DFT results

BaHgSe2 (barium mercury selenide) in No. 26 was studied in G0W0 from r²SCAN (with r²SCAN's spin-orbit coupling added), where its calculated energy of the minimum direct gap above Eg in G₀W₀ with SO coupling equals 0.04 eV.

Within r2SCAN, HoMn6Sn4Ge2 (holmium manganese tin germanide) in No. 191 is found to have a compression modulus of 67 GPa.

Within r²SCAN+U+rVV10, Gd2Mo3O12 (gadolinium molybdenum oxide) in No. 15 is found to have a smallest splitting between the lowest and next conduction bands near the conduction band minimum of 0.00 eV, a minimum directional electron effective mass of 1.64 m_0, a heaviest principal electron mass of 6.10 m_0, an absolute CBM offset between spin channels of 0.06 eV, a vertical energy gap from the conduction band edge to the next band up of 0.11 eV and a minimum splitting between the top two valence bands near the VBM of 0.00 eV.

Within r2SCAN, K2Pt3O8 (potassium platinum oxide) in No. 12 is found to have a shear modulus of 30 GPa and a Young's modulus E of 79 GPa.

Within r²SCAN+rVV10, ZnWN2 (zinc tungsten nitride) in No. 186 is found to have a shear modulus of 133 GPa and a Young's modulus E of 344 GPa.

intermetallic LuPdGa2 in No. 63 was studied in PBEsol, where its E_f equals -0.81 eV per atom.

ZnHf6N3 in P21/m was studied in r²SCAN+rVV10, where its compression modulus equals 172 GPa.

Ti2WSi2 (titanium tungsten silicide) in No. 127 was studied in RPBE, where its energy of hydrogen adsorption with the revised Perdew–Burke–Ernzerhof (RPBE) functional equals -1.07 eV, its RPBE-calculated adsorption energy E_ads for OH equals -1.539 eV and its E_ads(H) − E_ads(OH) (RPBE) equals 0.47 eV.

Within r2SCAN, Ru as a dilute alloying solute in RuPt15Si8 (ruthenium platinum silicide) in No. 216 is found to have a solution energy E_sol of the solute of -0.75 eV, a dopant solution energy at the solubility limit of -0.32 eV, a volume change per dopant atom of -2.1 Å³ and an Eb (solute–vacancy) of -0.23 eV.

Within r2SCAN, a (011) slab of Hf3PtN (hafnium platinum nitride) in No. 63 is found to have an E_surf of 2.17 J/m².

Within r2SCAN, intermetallic Fe3Ga2 in No. 166 is found to have a volume of 13.7 Å³/atom.

Within r²SCAN+rVV10, a (112) slab of Pd4Cu3Sb (palladium copper antimonide) in No. 123 is found to have a work function Φ of 4.92 eV.